Computed values

PBEsol gives a neutral Zr vacancy in zinc-blende ZrC (space group F-43m) (32-atom cell) (remark: doubtful: the moment doesn't fit the electron count, so bands are partly filled on this k-mesh) a calculated energy of the lowest unoccupied state relative to the highest occupied state of 0.000 eV.
r2SCAN gives the (10-10) face of ThRh₂ (space group P6₃/mmc, no. 194) (4.0 Å film) a workfunction of 3.23 eV.
PBEsol predicts that the (001) surface of Hf2NbN3 (space group Immm) (9.5 Å film) has an average distance from each atom to its closest neighbor of 2.168 angstrom, a slab thickness between the outermost nuclei of 7.789 angstrom and a min. internuclear distance of 2.135 angstrom.
r2SCAN+D3(BJ) predicts that the Liᵢ (q = 0) defect in Sn₂GeSiO₈ (space group Cmm2, no. 35) (24-atom cell) has a calculated maximum bandgap in the neighbourhood of the Fermi energy of 2.408 eV and a calculated energy of the lowest unoccupied state relative to the highest occupied state of 0.000 eV.
PBEsol predicts that the Ag_Ba defect in rhombohedral double perovskite Ba₂BiTaO₆ (1 in 6) has a cell parameter a of 5.988 angstrom, a lattice constant c of 14.54 angstrom, an average nearest-neighbor distance at the 9-coordinate dopant site of 2.868 angstrom and a relative change in volume per atom of -3.203 %.
PBE predicts that InAl3As2Sb2 (space group Pmm2) has a cell parameter a of 4.312 angstrom, a unit-cell edge length b of 8.588 angstrom, a lattice constant c of 6.083 angstrom, a density ρ of 4.343 g/cm³, an average distance from each atom to its closest neighbor of 2.584 angstrom and an avg. distance from As to its 4 NNs of 2.576 angstrom.
PBE+D3(BJ) predicts that TaW₂ZrS₈ (space group Pmm2, no. 25) has a heat of formation of -1.07 eV per atom.
PET-OMat-S (machine-learned potential) gives the (100) face of β-NaFeO2-type MgSiN₂ (5.3 Å film) a surface energy per unit area of 1.69 J/m².
PBEsol gives the W_Ti defect in CrTiCN (space group R3m, no. 160) (under +2% of biaxial strain in the (0001) plane, 25% W) (remark: not the ground state; doubtful) a DOS within ~0.4 eV of EF of 0.554 states/eV per atom and a spin polarisation near the Fermi level of 30.88 %.
PBEsol predicts that the (11-20) surface of HgCdSTe (space group R3m) (4.4 Å film) has an electron affinity of 3.72 eV.
HSE06@PBE predicts that ZrGeSi4N8 (space group P1) has a calculated energy gap of 3.69 eV.
PBEsol predicts that the Si_Pt (q = 0) defect in HfPtSi₂ (space group Pmc2₁, no. 26) (32-atom cell, from the pure elements) (remark: doubtful: it relaxed to a cell whose proportions differ from the given one's by over 8%) has a formation energy of 2.04 eV.